Simulation summary

We ran hybrid DFT (HSE06) on Na2TiO3 (C2/c) and found that its calculated Eg^dir is 5.07 eV. When AgZn2InPo4 (I-42m) is calculated with hybrid DFT (HSE06), the calculated Eg^dir is 0.08 eV. When Y2ScN3 (P-3m1) is calculated with hybrid DFT (HSE06), the calculated Eg^dir is 1.64 eV and the calculated energy gap including spin-orbit interaction is 0.98 eV. We ran hybrid DFT (HSE06) on Y2CS (R-3m) and found that its calculated Eg^dir is 0.75 eV, its calculated energy gap including spin-orbit interaction is 0.43 eV, its crystal density is 4.87 g/cc and its energy above the convex hull of competing phases is -45 meV atom⁻¹.